YScAgCu in P4mm, No. 99, neutral Y antisite on the Sc site (YSc), 32 atoms per supercell / HSE06 hybrid DFT / density of states within about 0.4 eV of the Fermi level 0.558 states/eV per atom